Computed values

At the DFT (PBEsol) level, cubic ordered Ti₃In₀.₅Ga₀.₅ (Pm-3, no. 200) shows an average energy of a set of vacancies of 2.19 eV.
According to r2SCAN meta-GGA, orthorhombic CaLaCu₃Si (Cmmm, no. 65) has an average energy of a set of vacancies of 1.52 eV.
At the r2SCAN meta-GGA level, orthorhombic Ho₃Rh₂Si₃ (Cmcm, no. 63) shows an average energy of a set of vacancies of 1.84 eV.
According to r2SCAN meta-GGA, Ta2MnAl3 (R-3m) has an average energy of a set of vacancies of 2.16 eV.
At the r2SCAN meta-GGA level, orthorhombic V₅MnBeSi (Pmm2, no. 25) shows an average energy of a set of vacancies of 2.07 eV.
According to r2SCAN meta-GGA, Ta3AlSi5 (C2) has an average energy of a set of vacancies of 2.60 eV.
According to r2SCAN meta-GGA, monoclinic Nb₂CuZn₂Al (C2/m, no. 12) has an average energy of a set of vacancies of 2.35 eV.
At the r2SCAN meta-GGA level, B19 MoIr shows an average energy of a set of vacancies of 3.11 eV.
According to r2SCAN meta-GGA, tetragonal CaOs₂Ge₂ (I4/mmm, no. 139) has an average energy of a set of vacancies of 1.76 eV.
According to r2SCAN meta-GGA, tetragonal ZrVSi (I4/mmm, no. 139) has an average energy of a set of vacancies of 3.17 eV.
At the r2SCAN meta-GGA level, ZrMnSi (P4/nmm) shows an average energy of a set of vacancies of 2.54 eV.
At the r2SCAN meta-GGA level, tetragonal YHfGe (P4/nmm, no. 129) shows an average energy of a set of vacancies of 2.31 eV.
At the r2SCAN meta-GGA level, orthorhombic ordered SmGe₀.₅Si₀.₅ (Amm2, no. 38) shows an average energy of a set of vacancies of 2.01 eV.
According to r2SCAN meta-GGA, monoclinic FeCoSn₂ (P2/m, no. 10) has an average energy of a set of vacancies of 1.09 eV.
According to r2SCAN meta-GGA, hexagonal ScZrCo₂Si₂ (P-62m, no. 189) has an average energy of a set of vacancies of 2.18 eV.
According to r2SCAN meta-GGA, AcAl2 (P6/mmm) has an average energy of a set of vacancies of 2.28 eV.
According to r2SCAN meta-GGA, orthorhombic ErTmAu₂ (Amm2, no. 38) has an average energy of a set of vacancies of 1.69 eV.
At the r2SCAN meta-GGA level, Y2NiSi3 (P6/mmm) shows an average energy of a set of vacancies of 2.23 eV.
According to r2SCAN meta-GGA, orthorhombic Zr₂Cu₂Ga₃ (Cmcm, no. 63) has an average energy of a set of vacancies of 2.01 eV.
According to r2SCAN meta-GGA, CaGaAlSi (P3m1) has an average energy of a set of vacancies of 1.02 eV.
According to r2SCAN meta-GGA, Zr4CoNi3Ge4 (P-43m) has an average energy of a set of vacancies of 2.33 eV.
At the DFT (PBEsol) level, hexagonal ScHfRe₃Al (P6₃mc, no. 186) shows an average energy of a set of vacancies of 3.44 eV.
According to r2SCAN meta-GGA, monoclinic LaPtAuSn₂ (P2₁/m, no. 11) has an average energy of a set of vacancies of 1.27 eV.
At the r2SCAN meta-GGA level, hexagonal Ni₂ZrSi (P6₃/mmc, no. 194) shows an average energy of a set of vacancies of 1.92 eV.
According to r2SCAN meta-GGA, trigonal BaLaZn₂Si₂ (P-3m1, no. 164) has an average energy of a set of vacancies of 1.83 eV.
According to r2SCAN meta-GGA, orthorhombic NbNi₂ (Immm, no. 71) has an average energy of a set of vacancies of 1.87 eV.
According to r2SCAN+rVV10, cubic Zr₄Sb₃ (I-43d, no. 220) has an average energy of a set of vacancies of 1.31 eV.
At the r2SCAN meta-GGA level, tetragonal YNiSi (I4₁md, no. 109) shows an average energy of a set of vacancies of 2.32 eV.
At the r2SCAN meta-GGA level, orthorhombic YSi (Cmcm, no. 63) shows an average energy of a set of vacancies of 1.92 eV.
At the r2SCAN meta-GGA level, cubic MgTiPd₂ (Fm-3m, no. 225) shows an average energy of a set of vacancies of 1.25 eV.
At the r2SCAN meta-GGA level, rhombohedral ordered Hf₀.₄Zr₀.₆Ge (R-3m, no. 166) shows an average energy of a set of vacancies of 2.83 eV.
According to r2SCAN meta-GGA, LaNi2Si2 (I4/mmm) has an average energy of a set of vacancies of 1.70 eV.